1. initially bare InP(110), after adsorbing 10.9 H per nm², removal of one surface atom as PH3(g), 1.47 nm² cell: RPBE//r2SCAN+rVV10 (remark: not checked against measurements; a rebuilt layer, which a real surface needn't reach; an upper bound) removal energy of the most easily removed site found, with surface species providing any ligands 0.18 eV
2. TiO2-terminated tetragonal SrTiO3(001), initially bare, with 2.5 O per nm² each replaced by 2 Br, removal of one surface atom as TiBr4(g), in-plane supercell area: 1.21 nm2: RPBE//r2SCAN+rVV10 (remark: not checked against measurements; a rebuilt layer, which a real surface needn't reach; an upper bound) removal energy of the most easily removed site found, with surface species providing any ligands 2.27 eV
3. α-quartz SiO2(0001) slab with 2.8 HF adsorbed per nm² of its initially bare, Si–O–Si-bridged face, removal of one surface atom as SiF4(g), in-plane supercell area: 1.44 nm2: r2SCAN+rVV10 (remark: not checked against measurements; a rebuilt layer, which a real surface needn't reach; an upper bound) removal energy of the most easily removed site found, with surface species providing any ligands 6.35 eV
4. initially unpassivated palladium (100) surface with chlorine adsorbed to an areal density of 9.9 atoms/nm², removal of one surface atom as Pd(g), in-plane supercell area: 1.21 nm2: r2SCAN+rVV10 (remark: not checked against measurements; an upper bound; its electronic state is in doubt; r2SCAN+rVV10's magnetism here may be an artefact) removal energy of the most easily removed site found, with surface species providing any ligands 4.84 eV
5. hydroxylated monoclinic ZrO2(001) with a bridging OH coverage of 7.5 per nm², in which 7.5 OH per nm² have been replaced by Cl, removal of one surface atom as ZrCl4(g), in-plane supercell area: 1.07 nm2: rev-vdW-DF2//r2SCAN+rVV10 (remark: not checked against measurements; an upper bound) removal energy of the most easily removed site found, with surface species providing any ligands 2.55 eV
6. initially unpassivated ruthenium (10-10) surface with iodine adsorbed to an areal density of 6.5 atoms/nm², removal of one surface atom as RuI3(g), in-plane supercell area: 0.92 nm2: rev-vdW-DF2//r2SCAN+rVV10 (remark: not checked against measurements; an upper bound; its electronic state is in doubt; r2SCAN+rVV10's magnetism here may be an artefact) removal energy of the most easily removed site found, with surface species providing any ligands 9.07 eV
7. (2×1) O/W(110) surface (1/2 ML O in 3-fold hollows) with an additional 7.1 adsorbed Cl per nm², removal of one surface atom as W(g), in-plane supercell area: 1.13 nm2: rev-vdW-DF2//r2SCAN+rVV10 (remark: not checked against measurements; a rebuilt layer, which a real surface needn't reach; an upper bound) removal energy of the most easily removed site found, with surface species providing any ligands 9.58 eV
8. initially unpassivated molybdenum (100) surface with hydrogen adsorbed to an areal density of 1.3 atoms/nm², removal of one surface atom as Mo(g), in-plane supercell area: 0.79 nm2: RPBE//r2SCAN+rVV10 (remark: not checked against measurements; an upper bound; r2SCAN+rVV10's magnetism here may be an artefact) removal energy of the most easily removed site found, with surface species providing any ligands 5.95 eV
9. Ge(100)-(2×1), with one Cl on each dimer atom, after adsorbing 1.6 O per nm², removal of one surface atom as GeO(g), 1.28 nm² cell: rev-vdW-DF2//r2SCAN+rVV10 (remark: not checked against measurements; a rebuilt layer, which a real surface needn't reach; an upper bound) removal energy of the most easily removed site found, with surface species providing any ligands 2.74 eV
10. initially bare Nb(110), after adsorbing 6.5 F per nm², removal of one surface atom as NbF3(g), 0.92 nm² cell: r2SCAN+rVV10 (remark: not checked against measurements; an upper bound) removal energy of the most easily removed site found, with surface species providing any ligands 8.00 eV
11. AlN(0001), with three F for every four top Al atoms, after adsorbing 4.0 HF per nm², removal of one surface atom as AlF3(g), 1.00 nm² cell: RPBE//r2SCAN+rVV10 (remark: not checked against measurements; a rebuilt layer, which a real surface needn't reach; an upper bound; the polar slab has an unscreened field) removal energy of the most easily removed site found, with surface species providing any ligands 2.18 eV
12. initially bare 4H-SiC(11-20), after adsorbing 7.5 HBr per nm², removal of one surface atom as SiBr(g), 1.07 nm² cell: RPBE//r2SCAN+rVV10 (remark: not checked against measurements; an upper bound) removal energy of the most easily removed site found, with surface species providing any ligands 6.23 eV
13. initially clean ZrN(100) with 9.5 nm⁻² of N replaced, each by 3 F, removal of one surface atom as ZrF4(g), in-plane supercell area: 0.84 nm2: r2SCAN+rVV10 (remark: not checked against measurements; a rebuilt layer, which a real surface needn't reach; an upper bound; its electronic state is in doubt) removal energy of the most easily removed site found, with surface species providing any ligands 2.80 eV
14. initially unpassivated silver (111) surface with hydrogen adsorbed to an areal density of 3.5 atoms/nm², removal of one surface atom as Ag(g), in-plane supercell area: 0.86 nm2: RPBE//r2SCAN+rVV10 (remark: not checked against measurements; an upper bound) removal energy of the most easily removed site found, with surface species providing any ligands 2.43 eV
15. initially bare rutile-phase GeO2(110) with O replaced by F (2 F per O) at an areal density of 5.6 O nm⁻², removal of one surface atom as GeF4(g), in-plane supercell area: 1.07 nm2: HSE06//r2SCAN+rVV10 (remark: not checked against measurements; an upper bound; sensitive to the slab's thickness) removal energy of the most easily removed site found, with surface species providing any ligands 3.18 eV
16. initially bare Si(100), with buckled dimers (p(2×2)), after adsorbing 8.5 I per nm², removal of one surface atom as SiI2(g), 1.18 nm² cell: rev-vdW-DF2//r2SCAN+rVV10 (remark: not checked against measurements; a rebuilt layer, which a real surface needn't reach; an upper bound) removal energy of the most easily removed site found, with surface species providing any ligands 0.74 eV